Simulation summary

| formula | space group | theory | mean Bader atomic volume of scandium [Å³] | mean Bader atomic volume of copper [Å³] | mean Bader atomic volume of silicon [Å³] |
|---|---|---|---|---|---|
| ScCu3Si2 | Immm | DFT (r2SCAN) | 10.3 | 13.8 | 16.3 |